Compound; System; Theory; Remark; Result
clean W(110) surface; "reaction MoCp2H2 → C10H11Mo* + H* (by C-H scission; MoCp2H2 = bis(cyclopentadienyl)dihydridomolybdenum) at a full inhibitor layer of butanethiol (bound by BuSH → C4H9S* + ½ H2; 6.1 per nm²), 1.48 nm² slab cell, gas phase at 10 Pa"; transition-state theory on r²SCAN+rVV10; "not checked against measurements; from a constrained structure, not a true saddle; with estimated vibrations"; "Arrhenius activation energy of the reaction from the adsorbed state at 250 °C 5.72 eV; log10 of the first-order pre-exponential factor for reaction of the adsorbed species in s⁻¹ at 250 °C 12.2; log10 of the rate constant from the adsorbed state in s⁻¹ at 250 °C -42.9; log10 of the reaction probability at 250 °C -57.6"
clean Cu(111) surface; "reaction HfCl4 → HfCl3* + Cl* at a full inhibitor layer of butylsilane (bound by SiH3(nBu) → SiC4H11* + ½ H2; 6.1 per nm²), 1.48 nm² slab cell, gas phase at 10 Pa"; transition-state theory on rev-vdW-DF2//r²SCAN+rVV10; "not checked against measurements; a surface atom is drawn up, over an unknown barrier; from a constrained structure, not a true saddle; with estimated vibrations"; "Arrhenius activation energy of the reaction from the adsorbed state at 250 °C 4.87 eV; log10 of the rate constant from the adsorbed state in s⁻¹ at 250 °C -34.2; log10 of the reaction probability at 250 °C -48.9"
a-HfO2 with 6.7 F/nm²; reaction F* + Hf(NMe2)4 → NMe2* + HfF(NMe2)3 (Hf(NMe2)4 = tetrakis(dimethylamido)hafnium), 1.19 nm² slab cell, gas phase at 10 Pa; transition-state theory on HSE06-D3(BJ)//r²SCAN+rVV10; "r2SCAN+rVV10 missed its lab check on sticking probabilities; crowded by its periodic images; one patch of a glass that a learned potential made; the slab has a lower form"; "Arrhenius activation energy of the reaction from the adsorbed state at 250 °C 0.70 eV; log10 of the rate constant from the adsorbed state in s⁻¹ at 250 °C 5.7; log10 of the rate constant of the reverse reaction in s⁻¹ at 250 °C 9.4; log10 of the site-normalized forward reaction rate in s⁻¹ at 250 °C, treating the reaction as irreversible 4.1"
amorphous Al2O3 with 7.2 F per nm²; reaction Ru(PhEt)(Et-chd) → Ru(PhEt)* + Et-chd (Ru(PhEt)(Et-chd) = (1-ethyl-1,4-cyclohexadiene)(ethylbenzene)ruthenium), 1.11 nm² cell, gas at 10 Pa; transition-state theory on optB88-vdW//r²SCAN+rVV10; "r2SCAN+rVV10 missed its lab check on sticking probabilities; a higher saddle may lie on the way; a lower path may exist; crowded by its periodic images; one patch of a glass that a learned potential made; the saddle may be that of another motion; the slab has a lower form"; "Arrhenius activation energy of the reaction from the adsorbed state at 250 °C 2.09 eV; log10 of the rate constant from the adsorbed state in s⁻¹ at 250 °C -4.5; log10 of the rate constant of the reverse reaction in s⁻¹ at 250 °C 9.6; log10 of the reaction probability at 250 °C -8.8"
clean Ru(0001) surface; "reaction Ru(EtCp)2 → C14H17Ru* + H* (by C-H scission; Ru(EtCp)2 = bis(ethylcyclopentadienyl)ruthenium) at a full inhibitor layer of 1-hexene (bound by BuCHCH2 → C6H11* + ½ H2; 4.4 per nm²), less one molecule per cell,, 1.57 nm² slab cell, gas phase at 10 Pa"; transition-state theory on r²SCAN+rVV10; "not checked against measurements; an unconfirmed saddle; with estimated vibrations"; "Arrhenius activation energy of the reaction from the adsorbed state at 250 °C 0.41 eV; log10 of the first-order pre-exponential factor for reaction of the adsorbed species in s⁻¹ at 250 °C 12.8; log10 of the rate constant from the adsorbed state in s⁻¹ at 250 °C 8.8; log10 of the rate constant of the reverse reaction in s⁻¹ at 250 °C 5.8; log10 of the reaction probability at 250 °C -0.9"
α-cristobalite SiO2(101) with 4.9 Si-H per nm²; reaction Si-H* + Hf(NEtMe)4 → Si-NEtMe* + HfH(NEtMe)3 (Hf(NEtMe)4 = tetrakis(ethylmethylamido)hafnium), 1.63 nm² cell, gas at 10 Pa; transition-state theory on ωB97M-V//r²SCAN+rVV10; "r2SCAN+rVV10 missed its lab check on sticking probabilities; an unconfirmed saddle; with estimated vibrations"; "Arrhenius activation energy of the reaction from the adsorbed state at 250 °C 0.40 eV; log10 of the rate constant from the adsorbed state in s⁻¹ at 250 °C 4.9; log10 of the rate constant of the reverse reaction in s⁻¹ at 250 °C 10.9; log10 of the reaction probability at 250 °C -7.4"
amorphous WO3 with 4.1 OH per nm² (a model of tungsten's native oxide), carrying the product of MoO2(acac)2 → MoO2(acac)* + acac*; reaction MoO2(acac)* + H2 → MoHO2* + Hacac, 1.46 nm² slab cell, gas phase at 10 Pa; transition-state theory on rev-vdW-DF2//r²SCAN+rVV10; "not checked against measurements; one patch of a glass that a learned potential made; the precursor's own reaction is doubtful"; "Arrhenius activation energy of the reaction from the adsorbed state at 250 °C 1.08 eV; log10 of the rate constant from the adsorbed state in s⁻¹ at 250 °C -0.3; log10 of the rate constant of the reverse reaction in s⁻¹ at 250 °C 12.2; log10 of the reaction probability at 250 °C -13.0"
bare Mo(110); "reaction MoCl5 → MoCl4* + Cl* at a full inhibitor layer of phenylphosphonic acid (bound by PhPO3H2 → PC6H6O3* + ½ H2; 2.0 per nm²), 1.54 nm² cell, gas at 10 Pa"; transition-state theory on r²SCAN+rVV10; "not checked against measurements; each molecule is taken to wait as the bound ion; from a constrained structure, not a true saddle; the adsorbed precursor is ionized, so this holds only at about one per cell; the inhibitors move aside, over an unknown barrier; with estimated vibrations"; "Arrhenius activation energy of the reaction from the adsorbed state at 400 °C 1.33 eV; log10 of the first-order pre-exponential factor for reaction of the adsorbed species in s⁻¹ at 400 °C 12.0; log10 of the rate constant from the adsorbed state in s⁻¹ at 400 °C 2.1"
wurtzite CoO(0001) with 5.7 bridging OH per nm² (a model of cobalt's native oxide), carrying the product of O-H* + Mo(NMe2)4 → O-Mo(NMe2)3* + HNMe2; reaction Mo(NMe2)3* + H2 → MoH(NMe2)2* + HNMe2, 1.40 nm² slab cell, gas phase at 10 Pa; transition-state theory on r²SCAN+rVV10; "not checked against measurements; a higher saddle may lie on the way; the precursor's own reaction is doubtful; the reference surface relaxed to a lower form"; "Arrhenius activation energy of the reaction from the adsorbed state at 250 °C 0.70 eV; log10 of the first-order pre-exponential factor for reaction of the adsorbed species in s⁻¹ at 250 °C 11.2; log10 of the rate constant from the adsorbed state in s⁻¹ at 250 °C 4.5; log10 of the reaction probability at 250 °C -8.7"
clean NiSi(010) facet (space group No. 62 in the Pnma setting, shortest lattice vector b); "reaction Hf(NMe2)4 → C8H23HfN4* + H* (by C-H scission; Hf(NMe2)4 = tetrakis(dimethylamido)hafnium), 1.13 nm² slab cell, gas phase at 10 Pa"; transition-state theory on optB88-vdW//r²SCAN+rVV10; "r2SCAN+rVV10 missed its lab check on sticking probabilities; crowded by its periodic images; the slab has a lower form; with estimated vibrations"; "Arrhenius activation energy of the reaction from the adsorbed state at 250 °C 1.44 eV; log10 of the rate constant from the adsorbed state in s⁻¹ at 250 °C -1.4; log10 of the rate constant of the reverse reaction in s⁻¹ at 250 °C 9.0; log10 of the reaction probability at 250 °C 0.0"
bare TiN(100) surface; "reaction RuCpEt(CO)2 → Ru(C5H5)Et(CO)* + CO* (RuCpEt(CO)2 = dicarbonyl(cyclopentadienyl)(ethyl)ruthenium) at a full inhibitor layer of acetylacetone (enol) (bound by Hacac → C5H7O2* + ½ H2; 3.4 per nm²), 1.78 nm² slab cell, gas phase at 10 Pa"; transition-state theory on optB88-vdW//r²SCAN+rVV10; "not checked against measurements; from a constrained structure, not a true saddle; its electronic state is in doubt; with estimated vibrations"; "Arrhenius activation energy of the reaction from the adsorbed state at 250 °C 4.09 eV; log10 of the rate constant from the adsorbed state in s⁻¹ at 250 °C -27.4"
amorphous Si3N4 with 4.3 NH2 and 4.3 NH per nm², carrying the product of N-H* + WF6 → N-WF5* + HF; reaction WF5* + H2 → WHF4* + HF, 1.16 nm² cell, gas at 10 Pa; transition-state theory on rev-vdW-DF2//r²SCAN+rVV10; "not checked against measurements; its edge-sharing tetrahedra may be unusually reactive; one patch of a glass that a learned potential made; the precursor's own reaction is doubtful; the slab has a lower form"; "Arrhenius activation energy of the reaction from the adsorbed state at 250 °C 1.30 eV; log10 of the rate constant from the adsorbed state in s⁻¹ at 250 °C -0.7; log10 of the rate constant of the reverse reaction in s⁻¹ at 250 °C 10.7; Arrhenius activation energy for desorption of the gaseous product at 250 °C 0.56 eV; log10 of the desorption rate constant of the gaseous product in s⁻¹ at 250 °C 9.6; log10 of the reaction probability at 250 °C -14.8"
amorphous Si2N2O (1.7 NH2/nm², 3.4 OH/nm², 3.4 NH/nm²); reaction O-H* + RuCp2 → O-Ru(C5H5)* + CpH (RuCp2 = bis(cyclopentadienyl)ruthenium), 1.18 nm² slab cell, gas phase at 10 Pa; transition-state theory on rev-vdW-DF2//r²SCAN+rVV10; "this method missed its lab check on sticking probabilities; its edge-sharing tetrahedra may be unusually reactive; one patch of a glass that a learned potential made; the slab has a lower form"; "Arrhenius activation energy of the reaction from the adsorbed state at 250 °C 2.03 eV; log10 of the rate constant from the adsorbed state in s⁻¹ at 250 °C -7.1; log10 of the rate constant of the reverse reaction in s⁻¹ at 250 °C 6.7; log10 of the site-normalized forward reaction rate in s⁻¹ at 250 °C, treating the reaction as irreversible -14.0"
NH2/H-terminated Si(100)-(2×1) (one of each per dimer, all NH2 on the same side of the dimer row); reaction Ru(dmbd)(CO)3 → Ru(dmbd)(CO)2* + CO (Ru(dmbd)(CO)3 = tricarbonyl(2,3-dimethylbutadiene)ruthenium), 1.18 nm² slab cell, gas phase at 10 Pa; transition-state theory on rev-vdW-DF2//r²SCAN+rVV10; this method missed its lab check on sticking probabilities; "Arrhenius activation energy of the reaction from the adsorbed state at 250 °C 1.59 eV; log10 of the rate constant from the adsorbed state in s⁻¹ at 250 °C -2.3; log10 of the rate constant of the reverse reaction in s⁻¹ at 250 °C 8.4; log10 of the reaction probability at 250 °C -15.8"
Mo native oxide, modeled as a-MoO3 with 4.1 OH/nm²; "reaction O-H* + MoO2Cl2 → O-MoO2Cl* + HCl at a full inhibitor layer of bis(dimethylamino)dimethylsilane (bound by SiMe2(NMe2)2 + H* → SiC4H12N* + C2H7N; 2.0 per nm²), 1.46 nm² slab cell, gas phase at 10 Pa"; transition-state theory on optB88-vdW//r²SCAN+rVV10; "not checked against measurements; from a constrained structure, not a true saddle; one patch of a glass that a learned potential made; with estimated vibrations"; "Arrhenius activation energy of the reaction from the adsorbed state at 400 °C 0.69 eV; log10 of the rate constant from the adsorbed state in s⁻¹ at 400 °C 8.1; log10 of the rate constant of the reverse reaction in s⁻¹ at 400 °C 10.2; log10 of the reaction probability at 400 °C -4.6"
clean Rh(111) surface; "reaction Ru(EtCp)2 → C14H17Ru* + H* (by C-H scission; Ru(EtCp)2 = bis(ethylcyclopentadienyl)ruthenium) at a full inhibitor layer of (dimethylamino)trimethylsilane (bound by SiMe3(NMe2) → SiC5H14N* + ½ H2; 2.0 per nm²), less one molecule per cell,, 0.99 nm² slab cell, gas phase at 10 Pa"; transition-state theory on rev-vdW-DF2//r²SCAN+rVV10; "not checked against measurements; crowded by its periodic images; its electronic state is in doubt; r2SCAN+rVV10's magnetism here may be an artefact; with estimated vibrations"; "Arrhenius activation energy of the reaction from the adsorbed state at 250 °C 0.48 eV; log10 of the rate constant from the adsorbed state in s⁻¹ at 250 °C 8.4"